First-principles data

## triclinic MoAg$_{2}$O$_{5}$ in P$\bar{1}$, No. 2
r2SCAN+U results
largest atomic moment: 0.29 μB
magnetisation: 0.00 T
lead of parallel spins over the best other order: -11 meV per magnetic atom

## trigonal HfCrMnO$_{7}$ in P$\bar{3}$1c, No. 163
r2SCAN+U+rVV10 results
remark: the magnetic order is undecided
largest atomic moment: 2.61 μB
magnetisation: 0.29 T
lead of parallel spins over the best other order: 0.0 meV per magnetic atom

## MnAuO2 in C2/m
DFT (PBEsol) results
largest atomic moment: 3.03 μB
magnetisation: 0.00 T
lead of parallel spins over the best other order: -96 meV per magnetic atom

## Ag12RuO4(PO4)3 in F23
r2SCAN meta-GGA results
remark: the magnetic order is undecided
largest atomic moment: 0.48 μB
magnetisation: 0.03 T
lead of parallel spins over the best other order: 2 meV per magnetic atom

## Ca2Zr3Ge4 in P41212
r2SCAN meta-GGA results
remark: the magnetic order is undecided
largest atomic moment: 0.07 μB
magnetisation: 0.02 T
size of the spin polarisation at Fermi level: 1 %
lead of parallel spins over the best other order: 0.6 meV per magnetic atom

## monoclinic Fe$_{3}$Na$_{2}$O$_{6}$ in C2/m, No. 12
r2SCAN+U+rVV10 results
remark: the magnetic order is undecided
largest atomic moment: 3.95 μB
magnetisation: 0.37 T
lead of parallel spins over the best other order: -6 meV per magnetic atom

## orthorhombic Fe$_{2}$Ni$_{11}$O$_{14}$ in Pmma, No. 51
HSE06 hybrid DFT results
remark: the magnetic order is undecided
largest atomic moment: 3.98 μB
magnetisation: 0.00 T
lead of parallel spins over the best other order: -121 meV per magnetic atom

## triclinic Ni$_{6}$OF$_{10}$ in P$\bar{1}$, No. 2
r2SCAN+U results
largest atomic moment: 1.75 μB
magnetisation: 0.00 T
lead of parallel spins over the best other order: -17 meV per magnetic atom

## WFeIr2 in Cmcm
r2SCAN meta-GGA results
largest atomic moment: 2.50 μB
magnetisation: 0.00 T
size of the spin polarisation at Fermi level: 0.00 %
lead of parallel spins over the best other order: -128 meV per magnetic atom

## orthorhombic MnAg$_{2}$TeO$_{6}$ in Imma, No. 74
r2SCAN+U+rVV10 results
largest atomic moment: 2.66 μB
magnetisation: 0.28 T
lead of parallel spins over the best other order: 1 meV per magnetic atom

## Zr3Co39Ga38 in P4
r2SCAN meta-GGA results
remark: the magnetic order is undecided
largest atomic moment: 1.08 μB
magnetisation: 0.00 T
size of the spin polarisation at Fermi level: 0.00 %
lead of parallel spins over the best other order: -24 meV per magnetic atom

## NdMnTi2O6 in P42/nmc
r2SCAN meta-GGA results
remark: 4f moments left out; the magnetic order is undecided
largest atomic moment: 4.11 μB
magnetisation: 0.10 T
size of the spin polarisation at Fermi level: 94 %
lead of parallel spins over the best other order: -5 meV per magnetic atom

## Pb7LaGdTh7Cl48 in P1
r2SCAN+rVV10 results
remark: the magnetic order is undecided
largest atomic moment: 6.94 μB
magnetisation: 0.05 T
lead of parallel spins over the best other order: 0.0 meV per magnetic atom

## Bi7Ni4PO24 in Pmm2
r2SCAN+U results
largest atomic moment: 1.69 μB
magnetisation: 0.00 T
size of the spin polarisation at Fermi level: 0.00 %
lead of parallel spins over the best other order: -11 meV per magnetic atom

## tetragonal Fe$_{2}$LaBa$_{2}$O$_{6}$F in P4/nmm, No. 129
r2SCAN+U results
largest atomic moment: 3.89 μB
magnetisation: 0.00 T
lead of parallel spins over the best other order: -274 meV per magnetic atom

## Ni27Bi15S16 in P1
r2SCAN meta-GGA results
largest atomic moment: 0.50 μB
magnetisation: 0.00 T
size of the spin polarisation at Fermi level: 0.00 %
lead of parallel spins over the best other order: -4 meV per magnetic atom

## AgNb3Se6 in Cmc21
r2SCAN meta-GGA results
remark: the magnetic order is undecided
largest atomic moment: 0.29 μB
magnetisation: 0.00 T
size of the spin polarisation at Fermi level: 0.00 %
lead of parallel spins over the best other order: -5 meV per magnetic atom

## RbCu3Ni4(P2O6F)(P2O7)3 in P1
r2SCAN+U results
remark: the magnetic order is undecided
largest atomic moment: 1.73 μB
magnetisation: 0.02 T
lead of parallel spins over the best other order: -4 meV per magnetic atom

## Li2PaI6 in P-31c
r2SCAN+rVV10 results
remark: the magnetic order is undecided
largest atomic moment: 1.04 μB
magnetisation: 0.00 T
lead of parallel spins over the best other order: 0.0 meV per magnetic atom

## orthorhombic Nb$_{2}$LaO$_{6}$ in Pmma, No. 51
r2SCAN meta-GGA results
remark: the magnetic order is undecided
largest atomic moment: 0.10 μB
magnetisation: 0.04 T
size of the spin polarisation at Fermi level: 52 %
lead of parallel spins over the best other order: 3 meV per magnetic atom

## tetragonal Ni$_{2}$Fe$_{2}$N in P4/mmm, No. 123
r2SCAN meta-GGA results
largest atomic moment: 2.62 μB
magnetisation: 1.50 T
size of the spin polarisation at Fermi level: 58 %
lead of parallel spins over the best other order: 98 meV per magnetic atom

## tetragonal MnN in P4/mmm, No. 123
r2SCAN meta-GGA results
largest atomic moment: 3.32 μB
magnetisation: 0.08 T
size of the spin polarisation at Fermi level: 1 %
lead of parallel spins over the best other order: -121 meV per magnetic atom
measured: MnN (θ, tetragonally distorted rocksalt, I4/mmm): ordered moment 3.3 μB (for Mn, 298 K, neutron powder diffraction)

## cubic IrNi$_{6}$O$_{8}$ in Fm$\bar{3}$m, No. 225
r2SCAN meta-GGA results
largest atomic moment: 1.59 μB
magnetisation: 0.08 T
size of the spin polarisation at Fermi level: 100 %
lead of parallel spins over the best other order: -144 meV per magnetic atom

## tetragonal Fe$_{6}$LaCaBa$_{4}$O$_{16}$ in P4/mmm, No. 123
r2SCAN+U results
largest atomic moment: 3.75 μB
magnetisation: 0.00 T
size of the spin polarisation at Fermi level: 0.00 %
lead of parallel spins over the best other order: -135 meV per magnetic atom